KY3Te4 (R-3m), (01-15) surface by r2SCAN+rVV10 -> surface energy 0.59 J/m2
TaGaAl₂ (1 1 2) (I4̄m2, no. 119) by DFT (r2SCAN) -> surface energy 1.64 J/m2
Al₂CS (1 0 2) (I4̄2d, no. 122) by DFT (r2SCAN) -> surface energy 1.66 J/m2
La₂NiN (1 1 1) (Cmcm, no. 63), treated as non-magnetic by DFT (r2SCAN) -> surface energy 0.74 J/m2
ZrCuSi (1 1 2) (Pnma, no. 62) by DFT (r2SCAN) -> surface energy 1.98 J/m2
Ti3Ge (I4/mmm), (001) surface by DFT (r2SCAN) -> surface energy 1.71 J/m2
BeMo₂O₄ (1 0 1) (Pnma, no. 62) by r2SCAN+U -> surface energy 1.90 J/m2
Zr₃O₃N₂ (1 0 0) (Cm, no. 8) by DFT (r2SCAN) -> surface energy 1.32 J/m2
Bi₃O₂S₂I (1 1 4) (I4mm, no. 107) by r2SCAN+D4 -> surface energy 0.49 J/m2
Ta₂SiC (101̄0) (P6₃/mmc, no. 194) by DFT (r2SCAN) -> surface energy 2.06 J/m2
Zn₃BeS₄ (1 1 0) (P4̄3m, no. 215) by r2SCAN+rVV10 -> surface energy 0.71 J/m2
Na7O2(PO4) (Cc), (31-1) surface by DFT (PBEsol) -> surface energy 0.41 J/m2
Sr2IrTaO6 (P21/c), (110) surface by DFT (r2SCAN) -> surface energy 1.66 J/m2
Ti2B2O7 (C2/c), (11-2) surface by DFT (r2SCAN) -> surface energy 0.61 J/m2
Ta₂O₅ (3 1 1) (Fm3̄m, no. 225) by DFT (r2SCAN) -> surface energy 1.16 J/m2
BiGeSe₂I (101̄4) (P6₃mc, no. 186) by r2SCAN+D4 -> surface energy 0.33 J/m2
TiInB (P-6m2), (0001) surface by DFT (r2SCAN) -> surface energy 0.25 J/m2
CsPt5Ga8 (P-3m1), (0001) surface by RPBE -> surface energy 0.02 J/m2
ZnHfO₃ (0001) (R3̄, no. 148) by DFT (r2SCAN) -> surface energy 0.58 J/m2
Pb3Zr6N4 (P-6m2), (0001) surface by DFT (r2SCAN) -> surface energy 0.09 J/m2
GeSiB₅ (2 0 1̄) (P2₁/c, no. 14) by DFT (r2SCAN) -> surface energy 2.39 J/m2
Sr₃LuGaO₆ (112̄0) (R3̄c, no. 167) by DFT (r2SCAN) -> surface energy 1.03 J/m2
V₂₄Si₂₄SbAs₂₂Te (0 0 1) (Cm, no. 8) by DFT (r2SCAN) -> surface energy 0.73 J/m2
Ta₂NbCo₃Si₃ (1 1 1) (Pnma, no. 62), treated as non-magnetic by DFT (r2SCAN) -> surface energy 3.00 J/m2
Ba₂NiGe₂ (0 1 0) (Pbcm, no. 57) by DFT (r2SCAN) -> surface energy 0.34 J/m2
CuSc5S8 (F-43m), (210) surface by DFT (r2SCAN) -> surface energy 0.67 J/m2
MnFe₅Si₄ (3 1 2̄) (C2/m, no. 12) by DFT (r2SCAN) -> surface energy 2.07 J/m2
Nb₂Co₂AlSb (1 1 2) (P4̄m2, no. 115), treated as non-magnetic by DFT (r2SCAN) -> surface energy 2.25 J/m2
WMoTeSe₃ (1 0 1) (Cm, no. 8) by DFT (r2SCAN) (remark: may be polar) -> surface energy 0.73 J/m2
CdThSe₃ (0 2 1) (Cmcm, no. 63) by r2SCAN+rVV10 -> surface energy 0.70 J/m2
Ca₄ThGe₃ (112̄2) (P3̄1m, no. 162) by DFT (r2SCAN) -> surface energy 0.79 J/m2
TiGeSi (Cmcm), (021) surface by DFT (r2SCAN) -> surface energy 1.15 J/m2